Formula; Space group; System; measured; Theory; Result
BeZnAs2; Pca21; -; -; HSEsol; volume 17.0 Å³/atom
Mg3SbN; Pm-3m; -; -; r²SCAN; bulk modulus 86 GPa
Ca6HfO8; Fm-3m; -; -; r2SCAN, at 300 K with vibrations; volume at 300 K with vibrations by r2SCAN 14.62 Å³ per atom
Ca7Si16O39; P-3; -; -; r²SCAN; "electronic permittivity 2.26; lowest optical vibration at Γ 58 cm⁻¹; highest vibration at Γ, with the longitudinal shift 1250 cm⁻¹"
Li13I17; C2; -; -; r2SCAN+D4; static dielectric constant 17.9
LiSc3O3N; Pm-3m; -; -; r²SCAN; "density 4.04 g/cm³; energy above competing phases -10 meV/atom; cohesive energy 6.39 eV/atom; states at Fermi level 0.15 per eV per atom"
LiMnAu; P4/nmm; -; -; r2SCAN, from the Fermi surface; mean plasma frequency 4.29 eV
Sm2Hg2W3O12(SO4); P1; -; -; r2SCAN+rVV10; formation energy -2.33 eV/atom
ScTiH6; R-3m; -; -; r²SCAN; magnetic moment 0.14 μB/atom
BeB4S7; C2; -; -; a fit to the RPA's screening (on r2SCAN's bands); inverse range of the screening 1.37 Å⁻¹
BeMnO3; R-3c; -; -; r²SCAN; "density 4.52 g/cm³; energy above competing phases 135 meV/atom; cohesive energy 5.37 eV/atom"
Cs2PtTe4Se12; P-4b2; -; -; r2SCAN+rVV10; "density 5.30 g/cm³; energy above competing phases 52 meV/atom; cohesive energy 2.96 eV/atom"
TaVO5; P21/c; element: V; -; r2SCAN+U, harmonic; "lowest optical phonon at Γ (negative if imaginary) by r2SCAN+U 38 cm⁻¹; highest phonon at Γ without the LO shift by r2SCAN+U 1068 cm⁻¹; lowest phonon among the waves that double the cell (negative if imaginary) by r2SCAN+U 31 cm⁻¹; most imaginary phonon (negative, or 0 if there is none) by r2SCAN+U 0 cm⁻¹; top of the phonon spectrum by r2SCAN+U 1069 cm⁻¹; mean phonon frequency by r2SCAN+U 387 cm⁻¹"
Ag9Ir13S24; P-31m; -; -; HSE06; theoretical band gap 1.76 eV
Hf2Ti2N3Cl2; P-3m1; spin-orbit: if heavy; -; Eliashberg theory (on r2SCAN's linear response, with PBEsol's spin-orbit correction); "superconducting temperature by isotropic Eliashberg theory in r2SCAN, with any correction for spin-orbit coupling 3.4 K; superconducting temperature by anisotropic Eliashberg theory in r2SCAN, with any correction for spin-orbit coupling 4.0 K; electron-phonon coupling λ in r2SCAN, with any correction for spin-orbit coupling 0.58; logarithmic mean energy of the phonons that couple in r2SCAN, with any correction for spin-orbit coupling 23.2 meV; Sommerfeld coefficient γ in r2SCAN, with any correction for spin-orbit coupling 11.92 mJ/(mol K²); London penetration depth without defects in r2SCAN, with any correction for spin-orbit coupling 69 nm"
WO3; P21/c; -; WO3 (yellow, P21/c): formation enthalpy = -200.8 kcal/mol, or -2.177 eV/atom (298 K); HSEsol; formation energy -2.17 eV/atom